Calculated properties

When the reaction Ni(dmap)2* → Ni(dmap)* + dmap* on Ni/Si-terminated NiSi(111) precovered with 2.6 H per nm² (1.54 nm² cell, dmap: 1-dimethylamino-2-propoxide) is calculated with harmonic transition-state theory on r²SCAN+rVV10//rev-vdW-DF2 (remark: the same calculation in rev-vdW-DF2 missed its lab check on clean surfaces' barriers; may be too fast, as any rise to the separated fragments isn't counted), the log10 of the forward rate constant in s⁻¹ at 200 °C is 8.0, the log10 of the forward rate constant in s⁻¹ at 300 °C is 8.9, the log10 of the forward rate constant in s⁻¹ at 400 °C is 9.5 and the common logarithm of the reaction probability per surface collision from the gas phase at 300 °C, layer blocking not included is 0.0.
When the etch step O3(g) → O (on 1 C) + O2 (on 1 C) (O3 breaking its O-O bond) on bare diamond(100), with symmetric dimers (2×1) (surface area of 1.01 nm² per cell) is calculated with r²SCAN+rVV10 (remark: not checked against measurements; its electronic state is in doubt; r2SCAN+rVV10's magnetism here may be an artefact), the E(product) − E(separated reactants) is -4.75 eV.
We ran r²SCAN+rVV10 on the etch step *PdBr + *Br → PdBr2(g) (the Pd is an adatom, and takes Br from the terrace) on Pd(111) with 3.8 Br per nm² on its terrace (1.05 nm² cell) (remark: not checked against measurements; r2SCAN+rVV10's magnetism here may be an artefact; the saddle may be that of another motion) and found that its ΔE‡ is 0.04 eV and its reverse activation energy from the adsorbed products is 0.44 eV.
When a Ga dangling bond (backed by three N) near the interface of HfO2 on GaN(0001) (0.7 Å into the GaN from interface 1, the Ga face, (0001), of GaN against HfO2, total charge 0, reaction: Ga• + H2O → Ga-OH + H) is calculated with RPBE (remark: one path at one site in one model; the end was held apart, and is no minimum; the released atom ends up bonded, not free; a doubtful saddle; no saddle lies above both ends; not checked against measurements), the reverse activation energy is 0.00 eV.
When hydrolytic Nb–N bond scission by H2O in aqueous solution (oxidised niobium nitride surface modelled as a NbO(OH)₂-NHNbO(OH)₂ cluster) (pure-water hydrolysis, 3 explicit water molecules added) is calculated with ωB97M-V/SMD//B3LYP-D4 (remark: this method missed its lab check; the change with temperature is unreliable; the metal has fewer neighbors than in many solids, so may react far more easily than its film; the metal may hold too few waters; ωB97M-V's barriers on metals are below measured ones; forms with a further bridge, which can be much lower, were left out), the Δ‡G at 80 °C (greatest increase from the reactants or any preceding local minimum) is 27.6 kJ mol⁻¹, the log10 of the Eyring rate constant per bond (s⁻¹) in pure water at 80 °C is 8.8, the Δ‡G at 160 °C (greatest increase from the reactants or any preceding local minimum) is 27.0 kJ mol⁻¹ and the log10 of the Eyring rate constant per bond (s⁻¹) in pure water at 160 °C is 9.7.
When the gas-phase dissociative electron attachment e⁻ + ScCl2(NHtBu) → ScCl(NHtBu)⁻ (rearranged) + Cl is calculated with B2GP-PLYP-D3(BJ)//ωB97X-D3(BJ) (remark: not checked against measurements), the thermochemical threshold E_th(0 K) is 4.38 eV.
When an excess oxygen atom in a-Ti₄₂C₁₇N₄₁ (ensemble mean over cells, highest-energy saddle on the easiest percolating route) is calculated with r2SCAN (remark: a learned potential made the glass), the shortest O–host distance is 1.84 Å and the CN of O is 2.7.
When zinc blende AlN with Be on 12.5% of the cation sites and Ge on 12.5% of the cation sites (stress-free, one quasi-random Al36Be6Ge6N48 cell) is calculated with r²SCAN+rVV10, the cell volume divided by the number of cation sites is 20.29 Å³.
We ran r²SCAN+rVV10 on the band of the rock of SiH2 bonded to two O (mixed with the bend of OH bonded to Ga and Si; one mode per cell) at the reacting site after the step O-SiH2(NHtBu)* + H2O → O-SiH2(OH)* + tBuNH2 (earlier: SiH2(NHtBu)2 binds at O-H and loses NHtBu as tBuNH2) on amorphous InGaZnO4 with 6.9 OH per nm² (1.2 nm² cell) (remark: not checked against measurements; one small patch, and a learned potential made the glass; the product may have lower forms) and found that its surface-normal component of the infrared intensity per cell is 16 km/mol.
When an O atom (bonded to 1 Ga and 2 Zn; to 2 Ga and 1 Zn without the defect; 3.69 Å from the defect) at interstitial H (charge -1; as a hydroxyl; nearest metals Ga at 2.4 Å, Zn at 2.5 Å, Zn at 2.5 Å, Ga at 2.8 Å and Ga at 3.0 Å) in amorphous Ga-Zn oxide (Ga:Zn = 1:1) is calculated with r2SCAN (remark: not checked against measurements; a learned potential made the glass; metals trap two of the electrons; without the cell's charged background, about 0.2 eV higher per unit of positive charge; with the core hole its sign may differ), the initial-state O 1s core-level binding energy shift relative to the O average in the defect-free film is -0.58 eV and the O 1s BE shift (initial state only, same atom, defective minus pristine) is -0.26 eV.
When an ordered monolayer of the alcohol C8H18O (R-OH → RO* + ½ H2, R = octyl) on clean iridium (111) surface (Γ = 3.93 molecules nm⁻², 1/cell) is calculated with rev-vdW-DF2 (remark: this kind of calculation missed its lab check), the monolayer thickness (top atom of the uncoated surface to top atom of the molecules, excluding H) is 8.5 Å.
We ran HISS on Co on Ga's site in β-Ga2O3 in C2/m (on the Ga site with 6 O neighbours at a mean 2.00 Å, net spin 2 μB at charge 0 and 3 μB at charge -1, in a metastable form at charge 0) (remark: a lower electronic state was found; the host also self-traps holes; such values missed their lab check) and found that its emission FWHM at 0 K for hole capture in charge state -1 is 0.58 eV.